Simulation summary

crystal; space group; case; method; strain energy E_s [meV/atom]; average in-plane normal stress (+ tensile, − compressive) [GPa]
wurtzite indium(III) nitride; P6₃mc; (0001)-plane biaxial strain: +4.5%, cell clamped out of plane; revPBE+D3(BJ); 52.92; 11.00
α-Sn; Fd-3m; +4.5% biaxial strain in the (001) plane, other dimensions held; GFN1-xTB (tight binding); 50.22; 4.758